r2SCAN+rVV10 run on Li5NBr2 (P4/mmm) finished: lithium-7 quadrupolar coupling = 0.765 MHz
r2SCAN+U run on lithium cesium molybdate (R3) finished: lithium-7 quadrupolar coupling = 0.384 MHz